Task: estimate the r²SCAN result for an In atom (bonded to 5 O; 3.89 Å from the defect) at an O vacancy (charge +2; the missing O was bonded to 1 In, 1 Ga and 2 Zn; nearest metals Zn at 1.9 Å, Ga at 2.0 Å, In at 2.0 Å, Zn at 2.7 Å and Zn at 3.7 Å) in a-In–Ga–Zn–O with cation ratio In:Ga:Zn = 2:1:1 (remark: such values missed their lab check, which had only other elements; a learned potential made the glass; includes a lasting rearrangement of the glass).
Answer: ¹¹⁵In quadrupolar coupling constant C_Q -267 MHz and asymmetry parameter of the nuclear quadrupole interaction 0.38

Task: estimate the r2SCAN with semicore states result for an In atom (bonded to 6 O at 2.04 to 2.54 Å) in amorphous InGaZnO4 (cooled at 3 K/ps) (defect-free, quenched sample 8) (remark: such values missed their lab check, which had only other elements; a learned potential made the glass).
Answer: ¹¹⁵In quadrupolar coupling constant C_Q 397 MHz

Q: What does r²SCAN give for an In atom (bonded to 5 O; 3.09 Å from the defect) at interstitial H (charge -1; as a hydroxyl; nearest metals In at 2.6 Å, Ga at 2.7 Å, In at 2.7 Å, In at 3.1 Å and Zn at 3.2 Å) in a-In–Ga–Zn–O with cation ratio In:Ga:Zn = 10:1:1 (remark: such values missed their lab check, which had only other elements; a learned potential made the glass; metals trap two of the electrons, and in HSE06 such forms are almost never as stable as charge +1; includes a lasting rearrangement of the glass)?
A: The ¹¹⁵In quadrupolar coupling constant C_Q is 145 MHz and the asymmetry parameter of the nuclear quadrupole interaction is 0.57.

Task: estimate the r²SCAN result for an In atom (bonded to 6 O; 3.51 Å from the defect) at an O vacancy holding one H (charge -1; as H on metal; the missing O was bonded to 1 In and 3 Ga; nearest metals Ga at 1.5 Å, Ga at 2.1 Å, Ga at 2.1 Å, In at 2.3 Å and In at 3.5 Å) in a-In-Ga-O (cation ratio In:Ga = 1:5) (remark: such values missed their lab check, which had only other elements; a learned potential made the glass; metals trap two of the electrons, and in HSE06 such forms are almost never as stable as charge +1; the sign means little, as η is near 1).
Answer: ¹¹⁵In quadrupolar coupling constant C_Q -147 MHz and asymmetry parameter of the nuclear quadrupole interaction 0.91

Task: estimate the LAK on r2SCAN geometries result for an In atom (bonded to 6 O; to 5 O without the defect; 2.63 Å from the defect) at interstitial H (charge -1; as a hydroxyl; nearest metals Zn at 2.3 Å, Zn at 2.4 Å, Ga at 2.5 Å, Ga at 2.6 Å and In at 2.6 Å) in a-In–Ga–Zn–O with cation ratio In:Ga:Zn = 3:1:1 (remark: such values missed their lab check, which had only other elements; a learned potential made the glass; it may ionize in a larger cell; metals trap two of the electrons, and in HSE06 such forms are almost never as stable as charge +1).
Answer: ¹¹⁵In quadrupolar coupling constant C_Q 175 MHz

Task: estimate the HSE06 on r2SCAN geometries result for an In atom (bonded to 5 O; 2.65 Å from the defect) at interstitial H (charge -1; as a hydroxyl; nearest metals In at 2.6 Å, In at 2.7 Å, In at 2.7 Å, Zn at 2.9 Å and Zn at 3.1 Å) in a-In-Zn-O (cation ratio In:Zn = 1:1) (remark: such values missed their lab check, which had only other elements; a learned potential made the glass; metals trap two of the electrons, and in HSE06 such forms are almost never as stable as charge +1; includes a lasting rearrangement of the glass; the sign means little, as η is near 1).
Answer: ¹¹⁵In quadrupolar coupling constant C_Q -224 MHz

Task: estimate the HSE06 on r2SCAN geometries result for an In atom (bonded to 6 O; 3.67 Å from the defect) at interstitial H (charge -1; as H on metal; nearest metals Zn at 1.6 Å, In at 2.1 Å, In at 2.9 Å, In at 3.0 Å and In at 3.1 Å) in a-In–Ga–Zn–O with cation ratio In:Ga:Zn = 4:2:3 (remark: such values missed their lab check, which had only other elements; a learned potential made the glass; usually not the lowest form at this charge).
Answer: ¹¹⁵In quadrupolar coupling constant C_Q -182 MHz

Task: estimate the r²SCAN result for an In atom (bonded to 5 O at 2.05 to 2.23 Å) in am-In2O3 (non-defective cell, melt-quench realization 2) (remark: such values missed their lab check, which had only other elements; a learned potential made the glass).
Answer: ¹¹⁵In quadrupolar coupling constant C_Q -140 MHz and asymmetry parameter of the nuclear quadrupole interaction 0.37

Task: estimate the HSE06 on r2SCAN geometries result for an In atom (bonded to 5 O at 2.10 to 2.20 Å) in a-In-Ga-O (cation ratio In:Ga = 1:2) (non-defective cell, melt-quench realization 1) (remark: such values missed their lab check, which had only other elements; a learned potential made the glass).
Answer: ¹¹⁵In quadrupolar coupling constant C_Q 156 MHz

Task: estimate the r²SCAN result for an In atom (bonded to 5 O at 2.04 to 2.15 Å) in a-In–Ga–Zn–O with cation ratio In:Ga:Zn = 2:2:1 (non-defective cell, melt-quench realization 8) (remark: such values missed their lab check, which had only other elements; a learned potential made the glass).
Answer: ¹¹⁵In quadrupolar coupling constant C_Q 148 MHz and asymmetry parameter of the nuclear quadrupole interaction 0.50

Task: estimate the r²SCAN result for an In atom (bonded to 6 O; 2.78 Å from the defect) at an O vacancy holding two H (charge +2; as one H on metal and a hydroxyl; the missing O was bonded to 2 In and 2 Ga; nearest metals Ga at 2.0 Å, In at 2.2 Å, Ga at 2.2 Å, In at 2.7 Å and Ga at 3.4 Å) in a-In-Ga-O (cation ratio In:Ga = 3:1) (remark: such values missed their lab check, which had only other elements; a learned potential made the glass).
Answer: ¹¹⁵In quadrupolar coupling constant C_Q 238 MHz and asymmetry parameter of the nuclear quadrupole interaction 0.27

Q: What does LAK on r2SCAN geometries give for an In atom (bonded to 6 O; 3.64 Å from the defect) at an O vacancy holding one H (charge +1; as H on metal; the missing O was bonded to 3 In and 1 Zn; nearest metals Zn at 1.9 Å, In at 2.1 Å, In at 2.2 Å, In at 2.4 Å and In at 3.6 Å) in a-In–Ga–Zn–O with cation ratio In:Ga:Zn = 4:1:1 (remark: such values missed their lab check, which had only other elements; a learned potential made the glass; the sign means little, as η is near 1)?
A: The ¹¹⁵In quadrupolar coupling constant C_Q is 113 MHz.

Task: estimate the LAK on r2SCAN geometries result for an In atom (bonded to 4 O at 2.04 to 2.09 Å) in a-In-Zn-O (cation ratio In:Zn = 5:1) (non-defective cell, melt-quench realization 1) (remark: such values missed their lab check, which had only other elements; a learned potential made the glass).
Answer: ¹¹⁵In quadrupolar coupling constant C_Q 165 MHz

Q: What does LAK on r2SCAN geometries give for an In atom (bonded to 5 O at 2.03 to 2.27 Å) in a-In–Ga–Zn–O with cation ratio In:Ga:Zn = 5:1:3 (non-defective cell, melt-quench realization 4) (remark: such values missed their lab check, which had only other elements; a learned potential made the glass)?
A: The ¹¹⁵In quadrupolar coupling constant C_Q is -210 MHz.

Task: estimate the HSE06 on r2SCAN geometries result for an In atom (bonded to 6 O at 2.06 to 2.27 Å) in a-In–Ga–Zn–O with cation ratio In:Ga:Zn = 3:2:1 (non-defective cell, melt-quench realization 2) (remark: such values missed their lab check, which had only other elements; a learned potential made the glass; the sign means little, as η is near 1).
Answer: ¹¹⁵In quadrupolar coupling constant C_Q -249 MHz